First-principles data

MgZn3S2Se2 (Pm) by hybrid DFT (HSE06) -> Zn2SSe–Mg2SSe mixing energy (Pmn21 endmembers as reference) -1.620 meV/atom